formula; space group; case; method; result
Na6VWO8; P2; -; DFT-PBEsol; net magnetic moment μ 0.06 μ_B/atom
SbIn; C2/m; on the lattice of AgIn; DFT-PBEsol; "nearest-neighbor distance averaged over all atoms 2.881 Å; average nearest-neighbor distance at the 12-coordinate Sb site 3.062 Å"
TaNbCN; P-6; +2% uniaxial strain along [0001], other dimensions held; DFT-PBE; calculated E_gap 0.00 eV
In4NP3; R3m; -3% uniaxial strain along [1-100]; GFN1-xTB (tight binding); cell volume per atom 24.1 Å3/atom
PdTi2GeSi2; P4mm; at 4 GPa; DFT-PBEsol; density of states within about 0.4 eV of the Fermi energy 0.747 states/eV per atom
cubic WO3; -; +0.8% biaxial strain in the (110) plane; PBE+rVV10L; "strain energy per atom 2.182 meV atom⁻¹; half-trace of the in-plane stress tensor (compression negative) 3.359 GPa"
WLi; Pmma; -; DFT-r2SCAN; calculated E_gap 0.00 eV
cubic perovskite BaTiO3; -; +1.5% shear strain between [110] and [001]; DFT-PBE; shear stress component 1.787 GPa
TiSiO4; C222_1; -; rigid-ion Morse (force field); B_0 8 GPa
InAl4P3As2; R3m; +1.6% biaxial strain in the (0001) plane; DFT-PBE; ε_⊥ (normal to the (0001) plane) -0.791 %
SnGe; P6_3mc; -; DFT-PBEsol; cell volume per atom 28.8 Å3/atom
KNaTaNbO6; Pmmm; -0.8% biaxial strain in the (100) plane; DFT-PBEsol; "a-axis length 3.977 Å; b lattice parameter 5.565 Å; lattice parameter c 5.567 Å; ρ 5.821 g/cm3; nearest-neighbor distance averaged over all atoms 2.134 Å; minimum first-shell coordination distance d_min of Ta 1.970 Å"